Computed values

4H-silicon carbide, carbon–silicon divacancy (V_{C}–V_{Si}), 4H structure, spin-1 center with net charge 0, h site of the Si sublattice and k site of the C sublattice, roughly Cs symmetry | r2SCAN on HSE06 geometries (remark: the ground state is unsure) | total carbon spin population: 1.90 electrons | total silicon spin population: 0.10 electrons
Si (silicon), carbon–carbon complex (C_{i}–C_{i}), spin-1/2 center with charge -1, near-Cs symmetry | HSE06 hybrid DFT | total carbon spin population: 0.60 electrons | total silicon spin population: 0.40 electrons
quartz (silica) (P3_221, trigonal), carbon–carbon complex (C_{O}–C_{Si}), defect charge +1, electron spin 1/2, point symmetry ~C1 | r2SCAN on HSE06 geometries | total carbon spin population: 0.69 electrons | total oxygen spin population: 0.30 electrons | total silicon spin population: 0.01 electrons
diamond (carbon), nitrogen–hydrogen complex (N_{C}–H_{i}), +1 charge state, S = 1/2, near-C3v symmetry | DD-PBE0 on HSE06 geometries | total carbon spin population: 0.65 electrons | total hydrogen spin population: 0.13 electrons | total nitrogen spin population: 0.22 electrons
β-silicon nitride (P6_3/m, hexagonal), carbon–vacancy complex (C_{N}–V_{N}), charge state +1, total spin 1/2, N sites with CN = 3 (avg. N–Si 1.74 Å) and CN = 3 (avg. 1.74 Å), point group ≈ C1 | r2SCAN on HSE06 geometries (remark: this charge is never the stable one) | total carbon spin population: 0.77 electrons | total nitrogen spin population: 0.20 electrons | total silicon spin population: 0.03 electrons
sinoite (disilicon dinitride oxide), carbon–vacancy complex (C_{N}–V_{N}), defect charge +3, electron spin 1/2, point symmetry ~C1 | HSE06 hybrid DFT | total carbon spin population: 0.81 electrons | total nitrogen spin population: 0.08 electrons | total oxygen spin population: 0.07 electrons | total silicon spin population: 0.04 electrons